an isolated pair of neutral Co and Pt atoms (lowest electronic state found, relative to the separate atoms) was studied in scalar-relativistic LDA (remark: not checked against measurements; lacks spin-orbit coupling, which matters here), where its interatomic potential energy U(r) at r = 1.6 Å equals 2.268 eV, its interatomic potential energy U(r) at r = 1.8 Å equals -2.943 eV and its interatomic potential energy U(r) at r = 2 Å equals -4.516 eV.
a neutral Cr atom interacting with a neutral In atom in vacuum (lowest electronic state found, relative to the separated-atom limit) was studied in scalar-relativistic ωB97M-V (remark: not checked against measurements), where its interatomic potential energy U(r) at r = 1.2 Å equals 68.91 eV, its interatomic potential energy U(r) at r = 1.3 Å equals 46.09 eV, its interatomic potential energy U(r) at r = 1.4 Å equals 30.76 eV, its interatomic potential energy U(r) at r = 1.5 Å equals 20.59 eV, its interatomic potential energy U(r) at r = 1.6 Å equals 13.83 eV and its interatomic potential energy U(r) at r = 1.8 Å equals 6.021 eV.
an isolated pair of neutral Rh and Hg atoms (lowest electronic state found, relative to the separate atoms) was studied in scalar-relativistic PBE0 (remark: not checked against measurements), where its interatomic potential energy U(r) at r = 0.4 Å equals 8067.5 eV, its interatomic potential energy U(r) at r = 0.45 Å equals 5615.9 eV, its interatomic potential energy U(r) at r = 0.5 Å equals 4022.5 eV, its interatomic potential energy U(r) at r = 0.6 Å equals 2216.1 eV, its interatomic potential energy U(r) at r = 0.7 Å equals 1278.8 eV and its interatomic potential energy U(r) at r = 0.8 Å equals 750.5 eV.
Within scalar-relativistic LDA, an isolated pair of neutral Pd and Re atoms (lowest electronic state found, relative to the separate atoms) (remark: not checked against measurements; lacks spin-orbit coupling, which matters here) is found to have an interatomic potential energy U(r) at r = 1.1 Å of 145.3 eV, an interatomic potential energy U(r) at r = 1.2 Å of 88.02 eV, an interatomic potential energy U(r) at r = 1.3 Å of 52.83 eV, an interatomic potential energy U(r) at r = 1.4 Å of 31.17 eV, an interatomic potential energy U(r) at r = 1.5 Å of 17.93 eV and an interatomic potential energy U(r) at r = 1.6 Å of 9.913 eV.
Within scalar-relativistic r2SCAN, an isolated pair of neutral Rb and Re atoms (lowest electronic state found, relative to the separate atoms) (remark: not checked against measurements; lacks spin-orbit coupling, which matters here) is found to have an interatomic potential energy U(r) at r = 1.8 Å of 7.813 eV, an interatomic potential energy U(r) at r = 2 Å of 3.813 eV, an interatomic potential energy U(r) at r = 2.2 Å of 1.831 eV, an interatomic potential energy U(r) at r = 2.4 Å of 0.737 eV, an interatomic potential energy U(r) at r = 2.6 Å of 0.101 eV and an interatomic potential energy U(r) at r = 2.8 Å of -0.255 eV.
Within scalar-relativistic LDA, a neutral Li atom interacting with a neutral O atom in vacuum (lowest electronic state found, relative to the separated-atom limit) (remark: not checked against measurements) is found to have an interatomic potential energy U(r) at r = 0.25 Å of 394.7 eV, an interatomic potential energy U(r) at r = 0.3 Å of 257.7 eV, an interatomic potential energy U(r) at r = 0.35 Å of 173.8 eV, an interatomic potential energy U(r) at r = 0.4 Å of 120.9 eV, an interatomic potential energy U(r) at r = 0.45 Å of 86.65 eV and an interatomic potential energy U(r) at r = 0.5 Å of 64.04 eV.
a neutral Y atom interacting with a neutral Ta atom in vacuum (lowest electronic state found, relative to the separated-atom limit) was studied in scalar-relativistic ωB97M-V (remark: not checked against measurements; lacks spin-orbit coupling, which matters here), where its interatomic potential energy U(r) at r = 1.1 Å equals 140.2 eV, its interatomic potential energy U(r) at r = 1.2 Å equals 89.54 eV, its interatomic potential energy U(r) at r = 1.3 Å equals 57.41 eV, its interatomic potential energy U(r) at r = 1.4 Å equals 36.05 eV, its interatomic potential energy U(r) at r = 1.5 Å equals 22.16 eV and its interatomic potential energy U(r) at r = 1.6 Å equals 13.19 eV.
Within scalar-relativistic LDA, a neutral C atom interacting with a neutral Pd atom in vacuum (lowest electronic state found, relative to the separated-atom limit) (remark: not checked against measurements) is found to have an interatomic potential energy U(r) at r = 1 Å of 27.28 eV, an interatomic potential energy U(r) at r = 1.1 Å of 13.08 eV, an interatomic potential energy U(r) at r = 1.2 Å of 4.747 eV, an interatomic potential energy U(r) at r = 1.3 Å of -0.146 eV, an interatomic potential energy U(r) at r = 1.4 Å of -2.936 eV and an interatomic potential energy U(r) at r = 1.5 Å of -4.408 eV.
an isolated pair of neutral Ag and Te atoms (lowest electronic state found, relative to the separate atoms) was studied in scalar-relativistic PBE0 (remark: not checked against measurements), where its interatomic potential energy U(r) at r = 1.4 Å equals 46.10 eV, its interatomic potential energy U(r) at r = 1.5 Å equals 29.21 eV, its interatomic potential energy U(r) at r = 1.6 Å equals 18.24 eV, its interatomic potential energy U(r) at r = 1.8 Å equals 6.285 eV, its interatomic potential energy U(r) at r = 2 Å equals 1.083 eV and its interatomic potential energy U(r) at r = 2.2 Å equals -1.100 eV.
a neutral In atom interacting with a neutral Ir atom in vacuum (lowest electronic state found, relative to the separated-atom limit) was studied in scalar-relativistic PBE0 (remark: not checked against measurements), where its interatomic potential energy U(r) at r = 0.9 Å equals 462.2 eV and its interatomic potential energy U(r) at r = 1 Å equals 291.4 eV.
Within scalar-relativistic LDA, an isolated pair of neutral Ca and Bi atoms (lowest electronic state found, relative to the separate atoms) (remark: not checked against measurements) is found to have an interatomic potential energy U(r) at r = 0.7 Å of 760.1 eV, an interatomic potential energy U(r) at r = 0.8 Å of 466.6 eV, an interatomic potential energy U(r) at r = 0.9 Å of 299.7 eV and an interatomic potential energy U(r) at r = 1 Å of 198.8 eV.
Within scalar-relativistic Hartree-Fock, an isolated pair of neutral Sc and Lu atoms (lowest electronic state found, relative to the separate atoms) (remark: not checked against measurements) is found to have an interatomic potential energy U(r) at r = 2.2 Å of 2.179 eV and an interatomic potential energy U(r) at r = 2.4 Å of 0.797 eV.
Within scalar-relativistic MP2, a neutral Fe atom interacting with a neutral Nb atom in vacuum (lowest electronic state found, relative to the separated-atom limit) (remark: not checked against measurements) is found to have an interatomic potential energy U(r) at r = 0.3 Å of 7081.4 eV, an interatomic potential energy U(r) at r = 0.35 Å of 4715.0 eV, an interatomic potential energy U(r) at r = 0.4 Å of 3283.0 eV, an interatomic potential energy U(r) at r = 0.45 Å of 2350.9 eV, an interatomic potential energy U(r) at r = 0.5 Å of 1715.8 eV and an interatomic potential energy U(r) at r = 0.6 Å of 964.4 eV.
a neutral Ca atom interacting with a neutral Se atom in vacuum (lowest electronic state found, relative to the separated-atom limit) was studied in scalar-relativistic PBE0 (remark: not checked against measurements), where its interatomic potential energy U(r) at r = 1.2 Å equals 52.15 eV, its interatomic potential energy U(r) at r = 1.3 Å equals 34.92 eV, its interatomic potential energy U(r) at r = 1.4 Å equals 23.55 eV, its interatomic potential energy U(r) at r = 1.5 Å equals 15.71 eV, its interatomic potential energy U(r) at r = 1.6 Å equals 9.917 eV and its interatomic potential energy U(r) at r = 1.8 Å equals 2.443 eV.
Within scalar-relativistic PBE0, an isolated pair of neutral Ne and Cl atoms (lowest electronic state found, relative to the separate atoms) (remark: not checked against measurements) is found to have an interatomic potential energy U(r) at r = 0.125 Å of 8770.9 eV, an interatomic potential energy U(r) at r = 0.15 Å of 6467.2 eV, an interatomic potential energy U(r) at r = 0.2 Å of 3811.2 eV, an interatomic potential energy U(r) at r = 0.25 Å of 2397.2 eV, an interatomic potential energy U(r) at r = 0.3 Å of 1593.2 eV and an interatomic potential energy U(r) at r = 0.35 Å of 1115.7 eV.
a neutral Sc atom interacting with a neutral Cr atom in vacuum (lowest electronic state found, relative to the separated-atom limit) was studied in scalar-relativistic r2SCAN (remark: not checked against measurements), where its interatomic potential energy U(r) at r = 0.5 Å equals 966.9 eV, its interatomic potential energy U(r) at r = 0.6 Å equals 532.1 eV, its interatomic potential energy U(r) at r = 0.7 Å equals 286.7 eV, its interatomic potential energy U(r) at r = 0.8 Å equals 164.4 eV, its interatomic potential energy U(r) at r = 0.9 Å equals 100.3 eV and its interatomic potential energy U(r) at r = 1 Å equals 60.67 eV.